DFT results

Crystal  System  Functional  Remark  Result
Mo(cyclo[C(CHCH3)CHCHCHCHCH])(PhEt) adsorbed on Mo(110) precovered with 4.6 CN per nm²  1.75 nm² cell, PhEt: ethylbenzene  rev-vdW-DF2  -  minimum Mo(ads)-Mo(surf) bond distance 2.61 Å; minimum adsorbate–surface C–Mo distance 2.25 Å; minimum adsorbate–surface H–Mo distance 2.07 Å; longest C–C bond in the adsorbed species 1.54 Å; maximum Mo-C bond length within the adsorbate 2.48 Å
Mo(HCl)NCl3 adsorbed on Mo/N-terminated β-Mo2N(001)  -  rev-vdW-DF2  some starts fell apart, so it may be short-lived  minimum Mo(ads)-Mo(surf) bond distance 2.75 Å; minimum adsorbate–surface Cl–Mo distance 2.45 Å; minimum adsorbate–surface N–Mo distance 2.06 Å; maximum Mo-Cl bond length within the adsorbate 2.85 Å; chlorine–hydrogen bond length in the adsorbate 1.30 Å; molybdenum–nitrogen bond length in the adsorbate 1.74 Å
Mo(N(CH3)2)3 adsorbed on Si-terminated Mo3Si(110)  -  rev-vdW-DF2  -  minimum Mo(ads)-Mo(surf) bond distance 2.42 Å; minimum adsorbate–surface Mo–Si distance 2.52 Å; minimum adsorbate–surface N–Mo distance 2.27 Å; maximum Mo-N bond length within the adsorbate 2.16 Å; maximum C-N bond length within the adsorbate 1.48 Å